Calculated properties

- low-density amorphous structure of InGaZnO4 at 4.75 grams per cubic centimetre, In atom (neighbours O at 2.07, 2.09, 2.09, 2.11 and 2.26 Å; nearest metal Ga at 3.34 Å; 2.65 Å from the defect) at interstitial H (charge +1; as a hydroxyl; nearest metals In at 2.5 Å, In at 2.5 Å, Zn at 2.6 Å, In at 2.7 Å and In at 2.7 Å): r²SCAN (remark: not checked against measurements; a learned potential made the glass; without the cell's charged background, about 0.2 eV higher per unit of positive charge; with the core hole its sign may differ) initial-state In 1s binding-energy shift (relative to its element's mean in the defect-free film) 0.14 eV, initial-state In 1s binding-energy shift (relative to the same atom without the defect) 0.57 eV